DFT results

With GGA-PBE, we obtain for the (100) tetragonal LuOs$_{2}$Si$_{2}$ surface in I4/mmm, no. 139 (4.1 Å slab) a density of states within about 0.2 eV of the Fermi level of 0.981 states/eV per atom. With r2SCAN meta-GGA, we obtain for the (010) orthorhombic TiRuO$_{4}$ surface in Cmmm, no. 65 (6.7 Å slab) a density of states within about 0.2 eV of the Fermi level of 0.062 states/eV per atom, a spin polarisation near the Fermi level of -93.63 % and a largest spin moment on one atom of 1.004 μB. Calculations on β1-NiZn in P4/mmm, no. 123 with GGA-PBEsol yield a density of states within about 0.2 eV of the Fermi level of 0.297 states/eV per atom. Calculations on hexagonal GaSe in P6$_{3}$/mmc, no. 194 with WC yield a density of states within about 0.2 eV of the Fermi level of 0.300 states/eV per atom. Calculations on the (10$\bar{1}$0) 1T-LiTiS$_{2}$ surface (5.9 Å slab) with GGA-PBEsol yield a density of states within about 0.2 eV of the Fermi level of 0.758 states/eV per atom. Calculations on the (0001) hexagonal WPb$_{2}$ surface in P6$_{2}$22, no. 180 (12.7 Å slab) with DFT-LDA yield a density of states within about 0.2 eV of the Fermi level of 0.805 states/eV per atom. With DFT-LDA, we obtain for the (110) surface of MnFe in P4/mmm (6.9 Å film) (remark: doubtful) a density of states within about 0.2 eV of the Fermi level of 1.673 states/eV per atom. Calculations on the (100) monoclinic NiFe surface in C2/m, no. 12 (8.2 Å slab) with DFT-LDA yield a density of states within about 0.2 eV of the Fermi level of 1.099 states/eV per atom, a spin polarisation near the Fermi level of -70.07 % and a largest spin moment on one atom of 2.971 μB. With GGA-PBE, we obtain for a (110)-cut slab of Ta (about 9 Å thick, with niobium in place of the outermost tantalum) a density of states within about 0.2 eV of the Fermi level of 1.208 states/eV per atom. Calculations on a (110)-cut slab of PtFe (about 8 Å thick, with ruthenium in place of the outermost iron) with WC yield a density of states within about 0.2 eV of the Fermi level of 1.468 states/eV per atom, a spin polarisation near the Fermi level of 17.24 % and a largest spin moment on one atom of 2.855 μB. Calculations on tetragonal MoNi in P4/mmm, no. 123 with GGA-PBE yield a density of states within about 0.2 eV of the Fermi level of 1.105 states/eV per atom and a mean Fermi velocity of 3.801 10⁵ m/s. Calculations on Cu2CdSn in P-6m2 with GGA-PBE yield a density of states within about 0.2 eV of the Fermi level of 0.469 states/eV per atom, a mean Fermi velocity of 9.458 10⁵ m/s, a shear modulus (Hill average) of 13.73 GPa, a Young's modulus (Hill average) of 38.77 GPa, an elastic constant C11 of 83.64 GPa and an elastic constant C12 of 71.88 GPa.